Computed values

* tetragonal Sr2ZnTe2F2 (P-4m2, No. 115), point defect O(F) (site 2 of 2), 1 in 8: DFT-PBEsol energy of substitution 2.14 eV
* monoclinic InSeF (C2/m, No. 12), two-dimensional (2D) nanosheet, 2 layers: BEEF-vdW conduction band minimum below the vacuum level 4.68 eV
* RbKAgP (P21/m), neutral K-on-Rb antisite, 32-atom cell: r²SCAN+D4 calculated largest energy gap near the Fermi level 1.458 eV, calculated HOMO-LUMO gap 1.458 eV
* Ba3GeO5 (P-43m), Na substituting for Ba, 1 in 12: DFT-r2SCAN energy of substitution 3.84 eV